We ran PET-OMat-S (machine-learned potential) on KAgCl3 (C2/c) (remark: doubtful: it relaxed to a cell whose proportions differ from the given one's by over 8%; without LO-TO splitting) and found that its top zone-centre optical mode is 298 cm⁻¹. When Ni4Sn3Bi (Cm) is calculated with SevenNet-0 (machine-learned potential) (remark: without LO-TO splitting), the top zone-centre optical mode is 196 cm⁻¹. When ZnLi2SiTe4 (I-42m) is calculated with PET-OMat-S (machine-learned potential) (remark: without LO-TO splitting), the top zone-centre optical mode is 367 cm⁻¹. When MgCu2SiS4 (I-42m) is calculated with GGA-PBEsol (remark: without LO-TO splitting), the top zone-centre optical mode is 499 cm⁻¹. We ran HISS on NbAg7 (Fm-3m) (remark: without LO-TO splitting) and found that its top zone-centre optical mode is 177 cm⁻¹. When Ca2YTe3 (P-3m1) is calculated with MACE-MPA-0 (machine-learned potential) (remark: without LO-TO splitting), the top zone-centre optical mode is 173 cm⁻¹. We ran DFT-LDA on rock-salt YS (Fm-3m) (remark: without LO-TO splitting) and found that its top zone-centre optical mode is 309 cm⁻¹. When Bi3AsS2Te4 (R3m) is calculated with PET-OMat-S+D3(BJ) (machine-learned potential) (remark: without LO-TO splitting), the top zone-centre optical mode is 220 cm⁻¹.